First-principles data

DFT-r2SCAN predicts that BeZn₃Te₄ (P-43m) (+0.75% biaxial strain in the (111) plane) has a lowest zone-centre optic mode frequency (negative when imaginary) of 60.33 cm-1, a mean clamped-ion dielectric constant of 7.592, a mean long-wavelength refractive index of 2.755 and a birefringence Δn (ne − no) of -0.015.